monoclinic Ga2Al2P3As in Pm by r2SCAN => unit cell dimension a 6.755 Å, b 3.901 Å, c 6.756 Å
L12 NbRh3, Pd substitutional on Nb (PdNb), 25% Pd substitution by r2SCAN => unit cell dimension a 3.860 Å, average distance from the dopant site to its 12 nearest neighbors 2.738 Å, change in average atomic volume -0.489 %
PtSnSe, (100)-oriented film, approximately 9 Å thick by PBEsol => unit cell dimension a 6.252 Å, b 6.283 Å, mean NN distance 2.515 Å, vertical distance between the top and bottom atoms 7.815 Å
Sc2TiGa9 in P4/mmm by r2SCAN => unit cell dimension a 4.039 Å, c 12.06 Å